Computed values

harmonic phonons (r²SCAN, with PBEsol+U's Born charges) run on NiNbO4 (I41md) finished: lowest optical phonon at Γ (negative if imaginary) by r2SCAN = 90 cm⁻¹, highest phonon at Γ without the LO shift by r2SCAN = 811 cm⁻¹, lowest phonon among the waves that double the cell (negative if imaginary) by r2SCAN = 43 cm⁻¹, most imaginary phonon (negative, or 0 if there is none) by r2SCAN = 0 cm⁻¹, top of the phonon spectrum by r2SCAN = 811 cm⁻¹, mean phonon frequency by r2SCAN = 371 cm⁻¹
harmonic phonons (r²SCAN, with PBEsol+U's Born charges) run on Ba2Ru3O8 (C2/m) finished: lowest optical phonon at Γ (negative if imaginary) by r2SCAN = 100 cm⁻¹, highest phonon at Γ without the LO shift by r2SCAN = 618 cm⁻¹, lowest phonon among the waves that double the cell (negative if imaginary) by r2SCAN = 45 cm⁻¹, most imaginary phonon (negative, or 0 if there is none) by r2SCAN = 0 cm⁻¹, top of the phonon spectrum by r2SCAN = 637 cm⁻¹, mean phonon frequency by r2SCAN = 328 cm⁻¹
r²SCAN, harmonic run on Sr4Al6O12Te (I-43m) finished: lowest optical phonon at Γ (negative if imaginary) by r2SCAN = 70 cm⁻¹, highest phonon at Γ without the LO shift by r2SCAN = 954 cm⁻¹, lowest phonon among the waves that double the cell (negative if imaginary) by r2SCAN = 21 cm⁻¹, most imaginary phonon (negative, or 0 if there is none) by r2SCAN = 0 cm⁻¹, top of the phonon spectrum by r2SCAN = 964 cm⁻¹, mean phonon frequency by r2SCAN = 399 cm⁻¹
r²SCAN+rVV10, harmonic run on Ba2TeO5 (Pnma), element: Te finished: lowest optical phonon at Γ (negative if imaginary) by r2SCAN = 47 cm⁻¹, highest phonon at Γ without the LO shift by r2SCAN = 730 cm⁻¹, lowest phonon among the waves that double the cell (negative if imaginary) by r2SCAN = 37 cm⁻¹, most imaginary phonon (negative, or 0 if there is none) by r2SCAN = 0 cm⁻¹, top of the phonon spectrum by r2SCAN = 737 cm⁻¹, mean phonon frequency by r2SCAN = 306 cm⁻¹
r²SCAN, harmonic run on ZrTi2O (Cmmm) finished: lowest optical phonon at Γ (negative if imaginary) by r2SCAN = 177 cm⁻¹, highest phonon at Γ without the LO shift by r2SCAN = 530 cm⁻¹, lowest phonon among the waves that double the cell (negative if imaginary) by r2SCAN = 104 cm⁻¹, most imaginary phonon (negative, or 0 if there is none) by r2SCAN = 0 cm⁻¹, top of the phonon spectrum by r2SCAN = 543 cm⁻¹, mean phonon frequency by r2SCAN = 274 cm⁻¹
r²SCAN, harmonic run on Sr2Ge (Fm-3m), element: Ge finished: lowest optical phonon at Γ (negative if imaginary) by r2SCAN = 121 cm⁻¹, highest phonon at Γ without the LO shift by r2SCAN = 124 cm⁻¹, lowest phonon among the waves that double the cell (negative if imaginary) by r2SCAN = 39 cm⁻¹, most imaginary phonon (negative, or 0 if there is none) by r2SCAN = 0 cm⁻¹, top of the phonon spectrum by r2SCAN = 162 cm⁻¹, mean phonon frequency by r2SCAN = 102 cm⁻¹
r²SCAN, harmonic run on Ta5Ga3 (I4/mcm) finished: lowest optical phonon at Γ (negative if imaginary) by r2SCAN = 80 cm⁻¹, highest phonon at Γ without the LO shift by r2SCAN = 281 cm⁻¹, lowest phonon among the waves that double the cell (negative if imaginary) by r2SCAN = 63 cm⁻¹, most imaginary phonon (negative, or 0 if there is none) by r2SCAN = 0 cm⁻¹, top of the phonon spectrum by r2SCAN = 284 cm⁻¹, mean phonon frequency by r2SCAN = 163 cm⁻¹
r²SCAN, harmonic run on titanite-type CaAlTaO5 finished: lowest optical phonon at Γ (negative if imaginary) by r2SCAN = 44 cm⁻¹, highest phonon at Γ without the LO shift by r2SCAN = 945 cm⁻¹, lowest phonon among the waves that double the cell (negative if imaginary) by r2SCAN = -15 cm⁻¹, most imaginary phonon (negative, or 0 if there is none) by r2SCAN = -15 cm⁻¹, top of the phonon spectrum by r2SCAN = 949 cm⁻¹
r²SCAN, harmonic run on Sc2Ti2O7 (Fd-3m) finished: lowest optical phonon at Γ (negative if imaginary) by r2SCAN = -122 cm⁻¹, highest phonon at Γ without the LO shift by r2SCAN = 836 cm⁻¹, lowest phonon among the waves that double the cell (negative if imaginary) by r2SCAN = -115 cm⁻¹, most imaginary phonon (negative, or 0 if there is none) by r2SCAN = -122 cm⁻¹, top of the phonon spectrum by r2SCAN = 866 cm⁻¹
r²SCAN, harmonic run on PdGe2 (Pnnm) finished: lowest optical phonon at Γ (negative if imaginary) by r2SCAN = 60 cm⁻¹, highest phonon at Γ without the LO shift by r2SCAN = 240 cm⁻¹, lowest phonon among the waves that double the cell (negative if imaginary) by r2SCAN = 41 cm⁻¹, most imaginary phonon (negative, or 0 if there is none) by r2SCAN = 0 cm⁻¹, top of the phonon spectrum by r2SCAN = 240 cm⁻¹, mean phonon frequency by r2SCAN = 148 cm⁻¹
r²SCAN+rVV10, harmonic run on C4H6N10 (P21/c) (remark: relaxed again to an a axis 17% shorter than its try's) finished: lowest optical phonon at Γ (negative if imaginary) by r2SCAN = -56 cm⁻¹, highest phonon at Γ without the LO shift by r2SCAN = 3603 cm⁻¹, lowest phonon among the waves that double the cell (negative if imaginary) by r2SCAN = -11 cm⁻¹, most imaginary phonon (negative, or 0 if there is none) by r2SCAN = -56 cm⁻¹, top of the phonon spectrum by r2SCAN = 3617 cm⁻¹
harmonic phonons (r²SCAN+rVV10, with PBEsol+U's Born charges) run on perovskite RbUO3 finished: lowest optical phonon at Γ (negative if imaginary) by r2SCAN = 115 cm⁻¹, highest phonon at Γ without the LO shift by r2SCAN = 414 cm⁻¹, lowest phonon among the waves that double the cell (negative if imaginary) by r2SCAN = 78 cm⁻¹, most imaginary phonon (negative, or 0 if there is none) by r2SCAN = 0 cm⁻¹, top of the phonon spectrum by r2SCAN = 798 cm⁻¹, mean phonon frequency by r2SCAN = 246 cm⁻¹
harmonic phonons (r²SCAN, with PBEsol+U's Born charges) run on MnGe2Se4 (Pnma) finished: lowest optical phonon at Γ (negative if imaginary) by r2SCAN = 29 cm⁻¹, highest phonon at Γ without the LO shift by r2SCAN = 286 cm⁻¹, lowest phonon among the waves that double the cell (negative if imaginary) by r2SCAN = 19 cm⁻¹, most imaginary phonon (negative, or 0 if there is none) by r2SCAN = 0 cm⁻¹, top of the phonon spectrum by r2SCAN = 296 cm⁻¹, mean phonon frequency by r2SCAN = 136 cm⁻¹
r²SCAN, harmonic run on MgZn2P2 (P-3m1) finished: lowest optical phonon at Γ (negative if imaginary) by r2SCAN = 99 cm⁻¹, highest phonon at Γ without the LO shift by r2SCAN = 302 cm⁻¹, lowest phonon among the waves that double the cell (negative if imaginary) by r2SCAN = 60 cm⁻¹, most imaginary phonon (negative, or 0 if there is none) by r2SCAN = 0 cm⁻¹, top of the phonon spectrum by r2SCAN = 345 cm⁻¹, mean phonon frequency by r2SCAN = 193 cm⁻¹
r²SCAN, harmonic run on Ni3AlO6 (R3) finished: lowest optical phonon at Γ (negative if imaginary) by r2SCAN = 199 cm⁻¹, highest phonon at Γ without the LO shift by r2SCAN = 654 cm⁻¹, lowest phonon among the waves that double the cell (negative if imaginary) by r2SCAN = 107 cm⁻¹, top of the phonon spectrum by r2SCAN = 666 cm⁻¹
r²SCAN, harmonic run on Nb2NiSi2 (Immm) finished: lowest optical phonon at Γ (negative if imaginary) by r2SCAN = 124 cm⁻¹, highest phonon at Γ without the LO shift by r2SCAN = 486 cm⁻¹, lowest phonon among the waves that double the cell (negative if imaginary) by r2SCAN = 128 cm⁻¹, most imaginary phonon (negative, or 0 if there is none) by r2SCAN = 0 cm⁻¹, top of the phonon spectrum by r2SCAN = 494 cm⁻¹, mean phonon frequency by r2SCAN = 269 cm⁻¹